First-principles data

As3Sc2Ti in I4/mmm; r2SCAN meta-GGA (remark: metallic, and in good metals electrons carry most of the heat); K/μ: 1.51; speed of longitudinal sound waves: 6.00 km/s; speed of sound (transverse waves): 3.56 km/s; average speed of sound: 3.94 km/s; θ_Debye: 437 K; minimum lattice thermal conductivity: 1.0 W/(m K)
VO(H2PO4)2 in P4/ncc; r2SCAN+U shifted to the HSE06 gap; optical absorption edge at 1 μm⁻¹ (direct transitions only): 6.17 eV; calculated offset of the absorption onset above the band gap: 2.04 eV; optical absorption edge at 10 μm⁻¹ (direct transitions only): 6.26 eV; direct contribution to the absorption coefficient at 589 nm: 0.00 per μm; ideal solar cell efficiency for a 0.5 μm thick absorber with direct absorption only: 0.0 %
In2TcTh6 in P-62m; r2SCAN meta-GGA; optical absorption per unit volume of a small spherical particle in water between 400 and 700 nm: 12 μm²/μm³; optical absorption per unit volume of a small spherical particle in water between 700 and 1350 nm: 3.1 μm²/μm³
Co2GaY6 in Immm; r2SCAN meta-GGA; average volume of yttrium atoms by Bader partitioning: 21.7 Å³; average volume of cobalt atoms by Bader partitioning: 26.7 Å³; average volume of gallium atoms by Bader partitioning: 40.2 Å³
Hf2Ti3Bi in Fmmm; r2SCAN meta-GGA; largest sphere-integrated spin magnetic moment: 0.57 μB
GeNiRhZn in I-4m2; r2SCAN meta-GGA; lightness (L*): 76; color coordinate a*: 1; CIELAB b* (+ yellow, − blue): -3; CIE 1976 a,b chroma: 3
Br2Cl3IRb6 in C2/m; r2SCAN+rVV10 shifted to the HSE06 gap; refractive index in the long-wavelength limit: 1.60; ε∞: 2.56; index of refraction n for 589 nm light: 1.62; zero-frequency electronic birefringence Δn(0): 0.003; optical birefringence at 589 nm: 0.003; V-number: 38
AgCl6Pt in C2/c; r2SCAN+rVV10; D(EF): 0.22 per eV per atom
Ac5Am in Cmmm; r2SCAN meta-GGA; formation energy: -0.01 eV atom⁻¹
SrInGe in C2/m; r2SCAN meta-GGA; main component Vzz of the EFG tensor at Sr: 1.48 ×10²¹ V/m²; ηQ(Sr): 0.48; magnitude of the Sr quadrupole coupling constant: 10.9 MHz; highest Sr NQR frequency: 1.78 MHz; main component Vzz of the EFG tensor at In: 5.74 ×10²¹ V/m²; ηQ(In): 0.81
AlLaPtZn2 in Imm2; r2SCAN meta-GGA; Fermi-level DOS including spin-orbit effects: 0.59 per eV per atom; cohesive energy with SOC: 3.83 eV atom⁻¹
LiVF4 in P21/c; r2SCAN+U; NN V–F separation: 1.88 Å; NN Li–F separation: 2.03 Å
Co4Ir3 in P-1; r2SCAN meta-GGA; calculated energy gap: 0.00 eV
Ca3MgO in Pm-3m; r2SCAN meta-GGA; mean atomic volume: 24.4 Å3/atom
HfTaCAs in P-3m1; r2SCAN meta-GGA; lightness (L*): 75; color coordinate a*: 2; CIELAB b* (+ yellow, − blue): 8; CIE 1976 a,b chroma: 8
Fe2O8Ra3 in R-3m; r2SCAN+U; energy separation to the next valence band of the same spin: 1.10 eV
NaCuSc2Se4 in Cmcm; r2SCAN meta-GGA; average volume of sodium atoms by Bader partitioning: 9.7 Å³; average volume of copper atoms by Bader partitioning: 13.7 Å³; average volume of scandium atoms by Bader partitioning: 10.9 Å³; average volume of selenium atoms by Bader partitioning: 32.0 Å³
C13H15Fe2O6PS2 in P-1; r2SCAN+rVV10; average volume of iron atoms by Bader partitioning: 9.7 Å³; average volume of hydrogen atoms by Bader partitioning: 6.4 Å³; average volume of carbon atoms by Bader partitioning: 9.7 Å³; average volume of phosphorus atoms by Bader partitioning: 9.2 Å³; average volume of oxygen atoms by Bader partitioning: 19.6 Å³; average volume of sulfur atoms by Bader partitioning: 22.1 Å³
CuKSe3Ti in P21/m; r2SCAN meta-GGA; NN Cu–Se separation: 2.38 Å; NN Ti–Se separation: 2.50 Å; NN K–Se separation: 3.27 Å
Ca3Co4P4 in I-43m; r2SCAN meta-GGA; main component Vzz of the EFG tensor at Ca: -6.88 ×10²¹ V/m²; ηQ(Ca): 0.00; magnitude of the Ca quadrupole coupling constant: 6.79 MHz; highest Ca NQR frequency: 1.45 MHz; main component Vzz of the EFG tensor at Co: -0.05 ×10²¹ V/m²; ηQ(Co): 0.00
MgPt6Sc5 in Immm; r2SCAN meta-GGA; ε″ (interband, 0.5 eV): 70; ε″ (interband, 0.75 eV): 26; ε″ (interband, 1 eV): 13; ε″ (interband, 1.25 eV): 7.7; ε″ (interband, 1.5 eV): 6.1; ε″ (interband, 2 eV): 5.8
LaBSe3 in Pna21; r2SCAN shifted to the HSE06 gap; optical absorption edge at 1 μm⁻¹ (direct transitions only): 2.87 eV; calculated offset of the absorption onset above the band gap: 0.09 eV; optical absorption edge at 10 μm⁻¹ (direct transitions only): 3.23 eV; direct contribution to the absorption coefficient at 589 nm: 0.00 per μm; ideal solar cell efficiency for a 0.5 μm thick absorber with direct absorption only: 5.9 %
MnTa5 in C2/m; r2SCAN meta-GGA; mean atomic volume: 16.8 Å3/atom
Ag2CeCl8Cu in P-1; r2SCAN+U+rVV10; occupation n_4d per Ag atom: 9.8; VBM-referenced center of mass of the occupied Ag 4d partial DOS: -2.01 eV; occupation n_5d per Ce atom: 1.9; occupation n_4f per Ce atom: 1.0; VBM-referenced center of mass of the occupied Ce 4f partial DOS: -1.62 eV; occupation n_3d per Cu atom: 9.4